{"formula": "AgBiO3", "sg": "#34", "xc": "r²SCAN", "density [g/cm³]": 7.91, "energy above competing phases [meV/atom]": 140, "states at Fermi level [per eV per atom]": 0.08, "expt.": "AgBiO3 (ilmenite-type, R-3): density = 8.18 g/cm³ (296 K, from unit cell, neutron powder diffraction)"}